r²SCAN+rVV10 run on C10H10BrO5P in P-1, No. 2 finished: electron effective mass = 8.30 m0
r²SCAN+rVV10 run on ordered Bi2Te0.5S2.5 in C2/m, No. 12 finished: electron effective mass = 0.18 m0
r2SCAN run on Sr2CaRhO6 in Fm-3m finished: electron effective mass = 0.76 m0
r2SCAN run on Ca5P8 in C2/m, No. 12 finished: electron effective mass = 0.55 m0
r2SCAN run on NaCaTmF6 in P3 finished: electron effective mass = 0.58 m0
r²SCAN+rVV10 run on C13H15N5O2S in P-1, No. 2 finished: electron effective mass = 13.00 m0
r²SCAN+U+rVV10 run on Ca2MnSnCl8 in P2/m, No. 10 finished: electron effective mass = 1.40 m0
r2SCAN run on RbRhF6 in R-3, No. 148 finished: electron effective mass = 38.00 m0
r2SCAN run on AuGaS2 in Fdd2, No. 43 finished: electron effective mass = 0.27 m0
r2SCAN run on ScAlIrO6 in P-31c finished: electron effective mass = 7.70 m0
r2SCAN run on KBaGdWO6 in F-43m, No. 216 finished: electron effective mass = 0.62 m0
r²SCAN+rVV10 run on AgPdCl6 in C2/c, No. 15 finished: electron effective mass = 9.00 m0
r²SCAN+rVV10 run on Rb2NaLuBr6 in Fm-3m, No. 225 finished: electron effective mass = 0.41 m0
r²SCAN+rVV10 run on Cs3Pb2Cl7 in I4/mmm, No. 139 finished: electron effective mass = 0.41 m0
r2SCAN run on Mg3MnS4 in P2/c finished: electron effective mass = 2.40 m0
r²SCAN+U run on Sr7Mn4O12 in P21/c, No. 14 finished: electron effective mass = 2.60 m0
r2SCAN run on Ac2HfN2Se2 in I4/mmm, No. 139 finished: electron effective mass = 0.36 m0
r²SCAN+rVV10 run on Bi4SnS7 in P-3m1, No. 164 finished: electron effective mass = 0.27 m0
r2SCAN run on KZn2AcF8 in I-4, No. 82 finished: electron effective mass = 0.56 m0
r2SCAN run on Gd(SeO4)Cl in C2/m, No. 12 finished: electron effective mass = 5.30 m0
r²SCAN+rVV10 run on FrLiMgPo2 in I-4m2, No. 119 finished: electron effective mass = 0.15 m0
r²SCAN+U run on Ba3Fe2RhO9 in P63mc, No. 186 finished: electron effective mass = 2.70 m0
r2SCAN run on Er3CuGeS7 in P63 finished: electron effective mass = 0.67 m0
r²SCAN+rVV10 run on ordered Mg0.5Zn0.5Te in I-42d, No. 122 finished: electron effective mass = 0.17 m0
r²SCAN+rVV10 run on K4Tb3YS8 in R-3m, No. 166 finished: electron effective mass = 0.56 m0
r2SCAN run on Cs5Au4Br in Immm, No. 71 finished: electron effective mass = 0.62 m0
r2SCAN run on TlGaSb2O8 in Cmmm finished: electron effective mass = 0.21 m0
r²SCAN+rVV10 run on RbEu2I5 in P21/c, No. 14 finished: electron effective mass = 1.50 m0
r²SCAN+rVV10 run on CsK2As in Fm-3m, No. 225 finished: electron effective mass = 0.20 m0
r²SCAN+rVV10 run on Ba2LaGaS5 in P-1, No. 2 finished: electron effective mass = 0.70 m0
r2SCAN run on CoCrS3 in P21/m, No. 11 finished: electron effective mass = 0.83 m0
r2SCAN run on Na3USn2S6 in C2/m, No. 12 finished: electron effective mass = 17.00 m0